Calculated properties

Cs$_4$Br$_2$IClF$_4$ (Amm2, no. 38) / HSE06 hybrid DFT / formation energy -1.9 eV atom⁻¹
Hg$_3$Cd$_3$S$_5$Se (P3m1, no. 156) / PET-OMAD-S (machine-learned potential) (remark: without LO-TO splitting) / highest Γ-point phonon frequency 288 cm⁻¹
LiSbTe$_2$ (R$\bar{3}$m, no. 166) / GW (G₀W₀@r2SCAN) / calculated minimum direct band gap 1.281 eV
ordered SrS$_{0.25}$Se$_{0.75}$ (Pmmm, no. 47) / r2SCAN+D3(BJ) / static dielectric constant 10
β-Sn (I41/amd), -1.5% uniaxial strain along [110] / r2SCAN-L / mean density of states in a window of roughly ±0.2 eV centred on E$_F$ 0.468 states/eV per atom / ⟨v$_F$⟩ 12.43 10⁵ m/s
CoPdCu2N (P4/mmm), -3% biaxial strain in the (001) plane / r2SCAN+SOC / calculated E$_g$ 0.0 eV
CaZn$_2$SnSi (I$\bar{4}$m2, no. 119) / r2SCAN+SOC / volume 21 Å^3/atom
LiHgCl$_3$ (C2/m, no. 12) / r2SCAN+D3(BJ) / calculated E$_g$ 2.8 eV
Li$_2$O (P4$_2$/mnm, no. 136), +1.5% strain along [100], no Poisson relaxation / r2SCAN meta-GGA / calculated minimum direct band gap 4.173 eV
A15 Cr$_3$Ge, -3% biaxial strain in (001), no Poisson relaxation / r2SCAN meta-GGA / average nearest-neighbor distance ⟨d$_{NN}$⟩ 2.282 Å / min. Cr–1NN distance 2.193 Å / distance from chromium to the furthest atom in its first coordination sphere 2.761 Å
NbV$_5$N$_3$ (Cm, no. 8) / PET-OMat-S (machine-learned potential) / K$_0$ 252 GPa
Au2Al2S3Se (C2) / DFT (PBEsol) / static dielectric constant 14
B2 CoAl (Pm$\bar{3}$m, no. 221), +2% biaxial strain parallel to (111) / MS2 / calculated E$_g$ 0.0 eV; vs experiment: unstrained CoAl (Pm-3m): band gap = 0 eV (metallic, no gap)
ClN3Pb (P2_1/m, no. 11) / SevenNet-l3i5 (machine-learned potential) (remark: doubtful: it relaxed to a cell whose proportions differ from the given one's by over 8%; without LO-TO splitting) / highest Γ-point phonon frequency 2158 cm⁻¹
TaV$_5$ (Cmmm, no. 65) / PBEsol+SOC / mean density of states in a window of roughly ±0.2 eV centred on E$_F$ 1.629 states/eV per atom
InBiTe2 (R3m) / DFT (PBEsol) / K$_0$ 31 GPa